{"compound": "cupromolybdite (Cu3Mo2O9)", "system": "(102) surface", "method": "r²SCAN", "remark": "may be polar", "surface energy γ [J m⁻²]": 0.40}
{"compound": "Cu3Sc", "space_group": "I4/mmm, #139", "method": "r²SCAN", "volumetric mass density [g/cc]": 7.05, "decomposition energy (negative if stable) [meV per atom]": 71, "E_coh per atom [eV per atom]": 4.08, "density of states at the Fermi level [per eV per atom]": 0.38}
{"compound": "CuLu3O6", "space_group": "P-1, #2", "method": "r2SCAN+U", "theoretical smallest direct band-gap energy E_g,dir [eV]": 0.98}
{"compound": "Sr32ZrV7N32", "space_group": "P1", "method": "r²SCAN", "E_f [eV per atom]": -1.11}
{"compound": "Cu16RuS8Se24Sn7Zn8", "space_group": "P1, #1", "method": "HSE06", "theoretical bandgap energy [eV]": 1.09}
{"compound": "CeNiCuGe2", "space_group": "P4/nmm", "method": "r²SCAN", "shear modulus [GPa]": 61, "elastic modulus [GPa]": 154}
{"compound": "BaSrCaSeO6", "space_group": "F-43m", "method": "HSE06", "theoretical smallest direct band-gap energy E_g,dir [eV]": 4.48}
{"compound": "Ag5Ga2", "space_group": "C2/c, #15", "method": "r²SCAN", "net magnetization [μB/atom]": 0.00}
{"compound": "Fe15ScTi16", "space_group": "Fm-3m, #225", "method": "r²SCAN", "average volume per atom [Å³/atom]": 13.8}
{"compound": "LiAg3", "space_group": "Pm-3m", "method": "r²SCAN", "shear modulus [GPa]": 25, "elastic modulus [GPa]": 67}
{"compound": "cubic BZO", "method": "HSE06", "net magnetization [μB/atom]": 0.00}
{"compound": "Ga2LaMg6", "space_group": "P4/mmm, #123", "system": "S(i) center", "method": "r²SCAN", "S binding energy (one added atom) [eV]": 1.76, "V(host + one S atom) − V(host) [Å3]": 21.6, "net spin moment change of the simulation cell after inserting one sulfur atom [μ_B]": 0.00}
{"compound": "La3O6Sn", "space_group": "R-3, #148", "system": "Li(i) center", "method": "r2SCAN, against HSE06's band edges", "donor transition level below the conduction band minimum [eV]": 1.22, "acceptor ionization energy [eV]": 2.09, "min(E_T − E_V, E_C − E_T) for the deepest defect level [eV]": 1.22}
{"compound": "Fe5Ga3", "space_group": "Cmmm", "method": "r²SCAN", "E_f [eV per atom]": -0.09}
{"compound": "Al3As2CuSe2", "space_group": "P-4m2, #115", "method": "HSE06", "E_f [eV per atom]": -0.70}
{"compound": "CuRhTe4", "space_group": "P2/m, #10", "method": "r²SCAN", "volumetric mass density [g/cc]": 7.28, "decomposition energy (negative if stable) [meV per atom]": 7, "E_coh per atom [eV per atom]": 3.33, "density of states at the Fermi level [per eV per atom]": 0.30}
{"compound": "Co25Ni4", "space_group": "I-43m, #217", "method": "r²SCAN", "largest site-resolved magnetic moment [μ_B]": 2.06, "J_s [T]": 1.78, "absolute spin polarisation at the Fermi level [%]": 76, "energy of the lowest non-ferromagnetic order relative to the ferromagnetic state [meV per magnetic atom]": 33}
{"compound": "D022 Ni3Ta", "method": "r²SCAN", "volumetric mass density [g/cc]": 12.35, "decomposition energy (negative if stable) [meV per atom]": -73, "E_coh per atom [eV per atom]": 5.82, "density of states at the Fermi level [per eV per atom]": 0.36}
{"compound": "rock-salt barium sulphide", "method": "HSE06", "hole Fermi surface complexity factor (HSE06)": 2.6, "smallest principal hole effective mass (HSE06) [m₀]": 0.95, "m_h* in the heaviest direction (HSE06) [m₀]": 0.95, "smallest HSE06-calculated vertical energy distance from the hole band to the next band near the VB edge [eV]": 0.00, "assured valence-band Fermi surface complexity factor N_v*K* from HSE06": 2.5, "assured hole density-of-states effective mass (HSE06) [m₀]": 1.73}
{"compound": "tetraindium tritelluride", "space_group": "Pnnm, #58", "method": "DD-RSH-CAM", "theoretical DD-RSH-CAM band gap [eV]": 0.61, "measured": "band gap = 0.48 eV (In4Se3 type, orthorhombic, direct)"}
{"compound": "B4MoTa2Ti3", "space_group": "P2/m, #10", "method": "r²SCAN", "volumetric mass density [g/cc]": 9.02, "decomposition energy (negative if stable) [meV per atom]": 28, "E_coh per atom [eV per atom]": 6.74, "density of states at the Fermi level [per eV per atom]": 0.51}
{"compound": "MgOSc2(10-14) surface", "space_group": "R-3m, #166", "method": "GGA-PBEsol", "surface energy γ [J m⁻²]": 1.08}
{"compound": "rock-salt lanthanum mononitride", "space_group": "Fm-3m, #225", "method": "r2SCAN+rVV10", "E_f [eV per atom]": -1.58, "measured": "formation enthalpy = -71 kcal/mol, or -1.54 eV/atom (298 K)"}
{"compound": "LiNi2S2", "space_group": "P-3m1", "method": "r²SCAN", "K_0 [GPa]": 67}